Calculated properties

AMSET (on HSE06's bands) gives Ba2Ag2Se3 (C2/m) (wavelength: 850, thickness: 1500, diameter: 30, bias: 3, gap: HSE06, bands: hse06) a mobility of electrons in the photodiode of 66.3 cm²/(V s) and a mobility of holes in the photodiode of 14.0 cm²/(V s).

AMSET (on HSE06's bands) gives InSb3Te6 (P21/m) a mobility of electrons in the photodiode of 117.7 cm²/(V s) and a mobility of holes in the photodiode of 50.1 cm²/(V s).

AMSET (on r2SCAN's bands) gives tetragonal BaO2 (I4/mmm) a mobility of electrons in the photodiode of 19.4 cm²/(V s) and a mobility of holes in the photodiode of 1.4 cm²/(V s).

AMSET (on r2SCAN's bands) predicts that BiSbTeSe2 (R3m) has a mobility of electrons in the photodiode of 136.4 cm²/(V s) and a mobility of holes in the photodiode of 61.8 cm²/(V s).

AMSET (on r2SCAN's bands) gives defect chalcopyrite zinc indium telluride a mobility of electrons in the photodiode of 448.9 cm²/(V s) and a mobility of holes in the photodiode of 67.7 cm²/(V s).

AMSET (on r2SCAN's bands) predicts that NaZnAs (P4/nmm) has a mobility of electrons in the photodiode of 119.3 cm²/(V s) and a mobility of holes in the photodiode of 59.5 cm²/(V s).

AMSET (on r2SCAN's bands) predicts that theta-alumina has a mobility of electrons in the photodiode of 234.7 cm²/(V s) and a mobility of holes in the photodiode of 12.6 cm²/(V s).

AMSET (on r2SCAN's bands) predicts that HgBeS2 (Pna21) (wavelength: 355, thickness: 2000, diameter: 50, bias: 3, gap: HSE06, bands: semilocal) has a mobility of electrons in the photodiode of 88.8 cm²/(V s) and a mobility of holes in the photodiode of 12.6 cm²/(V s).

AMSET (on HSE06's bands) predicts that ZnIn2GeN4 (I-42m) has a mobility of electrons in the photodiode of 1513.6 cm²/(V s) and a mobility of holes in the photodiode of 81.9 cm²/(V s).

AMSET (on r2SCAN's bands) gives Sr2ZnS3 (Pnma) a mobility of electrons in the photodiode of 34.1 cm²/(V s) and a mobility of holes in the photodiode of 6.6 cm²/(V s).

AMSET (on r2SCAN's bands) predicts that α-quartz-type GaAsO4 (P3121) (wavelength: 193, thickness: 1000, diameter: 30, bias: 2, gap: G0W0, bands: semilocal) has a mobility of electrons in the photodiode of 49.7 cm²/(V s) and a mobility of holes in the photodiode of 1.2 cm²/(V s).

AMSET (on r2SCAN's bands) predicts that TlCuTiSe3 (P21/m) has a mobility of electrons in the photodiode of 7.4 cm²/(V s) and a mobility of holes in the photodiode of 16.4 cm²/(V s).

AMSET (on r2SCAN's bands) predicts that Sr2Ag5ScS6 (C2/m) has a mobility of electrons in the photodiode of 17.3 cm²/(V s) and a mobility of holes in the photodiode of 10.3 cm²/(V s).

AMSET (on HSE06's bands) predicts that AgHg2AlSe4 (I-42m) has a mobility of electrons in the photodiode of 328.7 cm²/(V s) and a mobility of holes in the photodiode of 9.7 cm²/(V s).

AMSET (on HSE06's bands) gives Tl2CeCu2S4 (C2/m) (wavelength: 850, thickness: 1500, diameter: 30, bias: 3, gap: HSE06, bands: hse06) a mobility of electrons in the photodiode of 0.4 cm²/(V s) and a mobility of holes in the photodiode of 3.4 cm²/(V s).

AMSET (on r2SCAN's bands) gives Ba5NbN5 (Pbcm) a mobility of electrons in the photodiode of 31.2 cm²/(V s) and a mobility of holes in the photodiode of 1.6 cm²/(V s).

AMSET (on r2SCAN's bands) predicts that CdSiN2 (Pna21) has a mobility of electrons in the photodiode of 214.8 cm²/(V s) and a mobility of holes in the photodiode of 34.4 cm²/(V s).

AMSET (on r2SCAN's bands) predicts that CIPS (CIPS) has a mobility of electrons in the photodiode of 62.1 cm²/(V s) and a mobility of holes in the photodiode of 13.6 cm²/(V s).

AMSET (on r2SCAN's bands) predicts that lithium beryllium silicate (Pc) has a mobility of electrons in the photodiode of 137.2 cm²/(V s) and a mobility of holes in the photodiode of 7.6 cm²/(V s).

AMSET (on r2SCAN's bands) predicts that LaPtI (P-3m1) has a mobility of electrons in the photodiode of 2.3 cm²/(V s) and a mobility of holes in the photodiode of 3.9 cm²/(V s).

AMSET (on r2SCAN's bands) gives tin diselenide (Fdd2) (wavelength: 470, thickness: 400, diameter: 20, bias: 0.8, gap: HSE06, bands: semilocal, shift: -0.28) (remark: with an input set by hand) a mobility of electrons in the photodiode of 70.2 cm²/(V s) and a mobility of holes in the photodiode of 0.4 cm²/(V s).

AMSET (on r2SCAN's bands) predicts that Ge2MoO5 (P21/c) (wavelength: 248, thickness: 2000, diameter: 50, bias: 3, gap: HSE06, bands: semilocal) has a mobility of electrons in the photodiode of 2.6 cm²/(V s) and a mobility of holes in the photodiode of 2.3 cm²/(V s).

AMSET (on r2SCAN's bands) gives Cd2Ge3O8 (C2/m) a mobility of electrons in the photodiode of 194.1 cm²/(V s) and a mobility of holes in the photodiode of 7.8 cm²/(V s).

AMSET (on r2SCAN's bands) gives Zn2Ge3O8 (C2/m) a mobility of electrons in the photodiode of 172.7 cm²/(V s) and a mobility of holes in the photodiode of 4.0 cm²/(V s).